Computed values

Formula & System & Theory & Remark & Reaction energy (from the separated reactants to the separated products) [eV] & Reaction energy (from the separated reactants to the adsorbed products, before desorption) [eV] & Desorption energy of the gaseous product [eV] \\
\hline
α-AlF3(01-12) at its fivefold site & ligand transfer F* + Sn(acac)2 → acac* + SnF(acac), which hands acac to a top Al atom (originally bonded to 5 F), 1.92 nm² cell & HSE06-D3(BJ)//r2SCAN+rVV10 & not checked against measurements & -1.47 & -2.47 & 1.00 \\